When Cd4Mg3Se7 (R3m, no. 160) (with the lattice vectors of Mg3Zn4Se7) is calculated with HLE16, the electron effective mass is 0.28 mₑ.
We ran MS2 on SeSnTeTl2 (P21/m, no. 11) and found that its electron effective mass is 0.18 mₑ.
When KMnSb (P4/nmm, no. 129) is calculated with SCAN, the electron effective mass is 0.26 mₑ.
When C10H8I2N2Pt (C2/c, no. 15) (under 2 GPa) is calculated with r2SCAN+D3(BJ) (remark: doubtful), the electron effective mass is 2.51 mₑ.
We ran r²SCAN on As5In6P (C222, no. 21) (remark: doubtful: the gap is so narrow that the bands may be inverted) and found that its electron effective mass is 0.02 mₑ.
We ran HSE06+D3(BJ) on C4H9N7 (P21/m, no. 11) (under 6 GPa) (remark: doubtful) and found that its electron effective mass is 3.63 mₑ.
We ran r²SCAN on Sr3Ca5Ni2S12 (R32) (-1.6% biaxial strain in the (11-20) plane) and found that its electron effective mass is 0.56 mₑ.
We ran r2SCAN+rVV10 on AlB2N3 (Cm, no. 8) (under 1.5 GPa) and found that its electron effective mass is 0.91 mₑ.
We ran rSCAN on MgRbSb (P4/nmm, no. 129) and found that its electron effective mass is 0.29 mₑ.
We ran r²SCAN on CdPb4S4Se (R3m, no. 160) (+2.25% [11-20] uniaxial strain) (remark: doubtful) and found that its electron effective mass is 0.19 mₑ.
When C16H4Cl4N4 (P-1, no. 2) (biaxial ε∥ = +0.5%, (001) plane) is calculated with rVV10 (remark: doubtful), the electron effective mass is 3.35 mₑ.
We ran WC on O6Pb3Se (R-3, no. 148) (with the lattice vectors of Ba3SeO6) (remark: doubtful: the gap is so narrow that the bands may be inverted) and found that its electron effective mass is 0.38 mₑ.
We ran GGA-PBEsol on Ba2HfSe4 (P21/m, no. 11) (+3.38% [100]/[010] shear strain) and found that its electron effective mass is 0.63 mₑ.
When GeIBr2 (C2/m) (at 2 GPa) is calculated with rev-vdW-DF2, the electron effective mass is 0.65 mₑ.
We ran r²SCAN on PbSnCd2Se4 (R3m) (remark: doubtful: the gap is so narrow that the bands may be inverted) and found that its electron effective mass is 0.18 mₑ.
We ran rev-vdW-DF2 on AsFCl2 (Cm) and found that its electron effective mass is 0.95 mₑ.
When BeMg3S2Se2 (R3m) is calculated with TASK, the electron effective mass is 0.42 mₑ.
When AlLiSe2 (I-42d, no. 122) is calculated with HSE06, the electron effective mass is 0.39 mₑ.
When BiISr2 (R-3m, no. 166) is calculated with GGA-PBEsol (remark: doubtful), the electron effective mass is 0.35 mₑ.
When GeMgNa2S4 (I-42m, no. 121) is calculated with GGA-PBEsol, the electron effective mass is 0.56 mₑ.
We ran LDA on C15H10Se2 (P-1, no. 2) and found that its electron effective mass is 3.44 mₑ.
When BaO6PdSe2 (C2/c, no. 15) is calculated with GGA-PBEsol (remark: doubtful), the electron effective mass is 3.92 mₑ.
We ran LAK on ScSbSe3 (P21/m) (-0.8% biaxial strain in the (001) plane) and found that its electron effective mass is 0.75 mₑ.
When AlB4N5 (I-4m2) (-1.5% biaxial strain in the (100) plane) is calculated with GGA-PBEsol, the electron effective mass is 0.51 mₑ.